{"formula": "MoNi2Zn", "sg": "P4/mmm", "xc": "r²SCAN", "formation energy [eV per atom]": -0.12}